Compound; Space group; Case; Functional; Result; measured
Ga7N2P3As2; Imm2; -; PET-OMat-S (machine-learned potential); bulk modulus 84 GPa; -
GaAlO3; Cm; (001)-plane biaxial strain: +0.5%; SevenNet-l3i5 (machine-learned potential); volume 10 Å³ per atom; -
NiAs-type CrSb; -; (10-10)-plane biaxial strain: +1.2%; DFT (PBEsol); "density of states within about 0.2 eV of the Fermi level 0.577 states/eV per atom; mean Fermi velocity 4.603 10⁵ m/s; spin polarisation near the Fermi level 23.29 %; largest spin moment on one atom 2.685 μB; energy relative to the unstrained cell 2.338 meV/atom; mean in-plane stress, positive in tension 1.594 GPa"; unstrained CrSb (B8_1 (NiAs type), P63/mmc): ordered moment = 2.7 μB (for Cr, given as 2S, below Neel point, neutron diffraction)
Si2GeSn; Pmm2; -2.4% biaxial strain in the (001) plane; WC; "energy relative to the unstrained cell 10.80 meV/atom; mean in-plane stress, positive in tension -2.960 GPa"; -
Ga7N2P5; R3m; +1.5% (0001) biaxial strain, out-of-plane dimension fixed; DFT-LDA; "energy relative to the unstrained cell 5.521 meV/atom; mean in-plane stress, positive in tension 3.296 GPa"; -
Ga5AlN5P; Cm; -; PET-OMat-S (machine-learned potential); volume 13 Å³ per atom; -
InGa3AlP5; R3m; (0001)-plane biaxial strain: +0.75%; DFT (r2SCAN); volume 22 Å³ per atom; -
Hf5ZrN6; C2/m; (001)-plane biaxial strain: -2%; DFT (PBEsol); "density of states within about 0.4 eV of the Fermi level 0.289 states/eV per atom; energy relative to the unstrained cell 14.89 meV/atom; mean in-plane stress, positive in tension -10.37 GPa"; -
Ba3ZrTi2O9; Cmm2; +1.6% biaxial strain in the (100) plane, other dimensions held; DFT (PBEsol); calculated smallest direct gap 2.343 eV; -
BiMoN3; P4mm; -; DFT (PBE); energy of formation 0.2 eV per atom; -
InTaC2; P6_3mc; -; DFT (PBEsol); calculated band gap 0.8 eV; -
InAl2GaSe6; -; sheet, +2.4% biaxial strain in its plane; optB88-vdW; hole mass (harmonic mean over directions) 0.585 m_e; -